Computed values

Formula	Space group	System	Method	Shortest Ti–O separation, defect charge +2 [Å]	Displacement of Ti from the lattice site in charge state +2 [Å]	Shortest Ti–O separation, defect charge +1 [Å]	Displacement of Ti from the lattice site in charge state +1 [Å]
indium gallium zinc oxide (ZnInGaO4)	#160	Ti_Zn defect	r²SCAN	1.86	0.06	1.91	0.13